First-principles data

Li2AgBi (F-43m, #216) was studied in G0W0@HSE06 with spin-orbit coupling, where its signed inversion gap at the G0W0 level (negative when bands are inverted) equals -1.13 eV and its class margin from G₀W₀ quasiparticle energies equals 1.13 eV.
Within G0W0@HSE06 with spin-orbit coupling, ZrAs2 (Pnma) is found to have a signed inversion gap at the G0W0 level (negative when bands are inverted) of -0.17 eV and a class margin from G₀W₀ quasiparticle energies of 0.17 eV.
Ca3SbN (Pm-3m) was studied in G0W0@HSE06 with spin-orbit coupling, where its signed inversion gap at the G0W0 level (negative when bands are inverted) equals 1.53 eV and its class margin from G₀W₀ quasiparticle energies equals 1.53 eV.